| Crystal | Symmetry | Method | Formation energy from the elements [eV/atom] |
|---|---|---|---|
| NbTi3C2N2 | P4mm, #99 | r2SCAN | -1.40 |
| GaHg2CuS4 | I-4, #82 | PBEsol | -0.39 |
| Ga3InAs2Sb2 | Amm2, #38 | r2SCAN+D4 | -0.27 |
| GaAlPt4Sc6 | C2/m, #12 | r2SCAN | -1.13 |
| Heusler AlCu2Ti | - | mBEEF | -0.38 |
| ZrCuSiAs-type ZnLaAsO | P4/nmm, #129 | HSE06 | -2.02 |
| WPt3 | P4/mmm | BEEF-vdW | -0.21 |
| PbB2Se3S | C2 | RPA@r2SCAN | -0.41 |